Crystal; Space group; Case; Theory; Result
SiO2; P6322; Be substituting for Si, 1 in 12; HSE06; "a-axis length 5.056 Å; unit-cell edge length c 8.564 Å; relative change in mean atomic volume -0.817 %"
CsAcS2; R3m; -; r2SCAN; "a-axis length 4.455 Å; unit-cell edge length c 24.68 Å"
MgBeSi2P4; I-4, no. 82; -; r2SCAN; "a-axis length 5.367 Å; unit-cell edge length c 10.40 Å"
Ca-Zn-In compound Ca4Zn3In; I4/mmm, no. 139; -; r2SCAN; "a-axis length 5.267 Å; unit-cell edge length c 14.69 Å; crystallographic density D_x 3.841 g cm⁻³; mean nearest-neighbor separation 3.193 Å; separation of the closest pair of atoms 3.178 Å"